Calculated properties

When the monoanion [AsO(C2H3O2)2(OH)2]⁻ in water solution (trigonal bipyramidal, singlet, ligand bound by 2 carboxyl O; ligand, in any protonation state: acetate) is calculated with ωB97M-V/SMD//B3LYP-D4 with no outer waters, the As–ligand Wiberg bond order (carboxyl O donor) is 0.42, the Wiberg bond index between arsenic and the oxo oxygen is 1.14, the minimum arsenic–hydroxide Wiberg bond index is 0.78 and the maximum As–OH Wiberg bond index is 0.79.